| Compound | Symmetry | Method | Result |
|---|---|---|---|
| tetragonal GaCrVO6 | P4_2nm | r2SCAN+U shifted to the HSE06 gap | calculated excess of the optical onset over the energy gap 0.00 eV; photon energy hν at the 10 per micron onset of direct absorption 1.66 eV; absorption coefficient at 589 nm from direct transitions 15 per μm; theoretical maximum power conversion efficiency of a 0.5 μm thick solar cell from direct absorption 31.9 % |
| orthorhombic ordered Cd0.5Zn0.5S | Pna2_1 | r2SCAN shifted to the HSE06 gap | calculated excess of the optical onset over the energy gap 0.04 eV; photon energy hν at the 10 per micron onset of direct absorption 4.01 eV; absorption coefficient at 589 nm from direct transitions 0.00 per μm; theoretical maximum power conversion efficiency of a 0.5 μm thick solar cell from direct absorption 8.2 % |
| monoclinic Ba3Ga3N5 | C2/c | r2SCAN shifted to the HSE06 gap | calculated excess of the optical onset over the energy gap 0.18 eV; photon energy hν at the 10 per micron onset of direct absorption 3.41 eV; absorption coefficient at 589 nm from direct transitions 0.00 per μm; theoretical maximum power conversion efficiency of a 0.5 μm thick solar cell from direct absorption 8.1 % |
| Ag2CrF7 | C2/c | r2SCAN+U shifted to the HSE06 gap | calculated excess of the optical onset over the energy gap 0.01 eV; photon energy hν at the 10 per micron onset of direct absorption 0.71 eV; theoretical maximum power conversion efficiency of a 0.5 μm thick solar cell from direct absorption 21.6 % |
| rhombohedral Ni5Nb(PO4)6 | R3 | r2SCAN+U shifted to the HSE06 gap | calculated excess of the optical onset over the energy gap 0.10 eV; photon energy hν at the 10 per micron onset of direct absorption 1.23 eV; absorption coefficient at 589 nm from direct transitions 17 per μm; theoretical maximum power conversion efficiency of a 0.5 μm thick solar cell from direct absorption 30.3 % |
| NiSbO4 | Imma | r2SCAN+U shifted to the HSE06 gap | calculated excess of the optical onset over the energy gap 0.35 eV; photon energy hν at the 10 per micron onset of direct absorption 2.72 eV; absorption coefficient at 589 nm from direct transitions 0.00 per μm; theoretical maximum power conversion efficiency of a 0.5 μm thick solar cell from direct absorption 8.2 % |
| orthorhombic KCrS3 | Immm | r2SCAN+rVV10 shifted to the HSE06 gap | calculated excess of the optical onset over the energy gap 0.44 eV; photon energy hν at the 10 per micron onset of direct absorption 2.51 eV; absorption coefficient at 589 nm from direct transitions 0.035 per μm; theoretical maximum power conversion efficiency of a 0.5 μm thick solar cell from direct absorption 14.3 % |
| CaMg14TiO16 | P4/mmm | r2SCAN+U shifted to the HSE06 gap | calculated excess of the optical onset over the energy gap 1.71 eV; photon energy hν at the 10 per micron onset of direct absorption 4.23 eV; absorption coefficient at 589 nm from direct transitions 0.015 per μm; theoretical maximum power conversion efficiency of a 0.5 μm thick solar cell from direct absorption 1.1 % |
| tetragonal Rb2MnBr5 | I4mm | r2SCAN+U+rVV10 shifted to the HSE06 gap | calculated excess of the optical onset over the energy gap 0.19 eV; photon energy hν at the 10 per micron onset of direct absorption 1.41 eV; absorption coefficient at 589 nm from direct transitions 12 per μm; theoretical maximum power conversion efficiency of a 0.5 μm thick solar cell from direct absorption 26.7 % |
| monoclinic CrTiVSe4 | Cm | r2SCAN shifted to the HSE06 gap | calculated excess of the optical onset over the energy gap 0.20 eV; photon energy hν at the 10 per micron onset of direct absorption 1.40 eV; absorption coefficient at 589 nm from direct transitions 25 per μm; theoretical maximum power conversion efficiency of a 0.5 μm thick solar cell from direct absorption 27.3 % |
| triclinic Li8NbO6 | P-1 | r2SCAN shifted to the HSE06 gap | calculated excess of the optical onset over the energy gap 0.26 eV; photon energy hν at the 10 per micron onset of direct absorption 3.12 eV; absorption coefficient at 589 nm from direct transitions 0.69 per μm; theoretical maximum power conversion efficiency of a 0.5 μm thick solar cell from direct absorption 12.0 % |
| orthorhombic TlCuZrS3 | Cmcm | r2SCAN shifted to the HSE06 gap | calculated excess of the optical onset over the energy gap 0.18 eV; photon energy hν at the 10 per micron onset of direct absorption 2.66 eV; absorption coefficient at 589 nm from direct transitions 6.5 per μm; theoretical maximum power conversion efficiency of a 0.5 μm thick solar cell from direct absorption 25.1 % |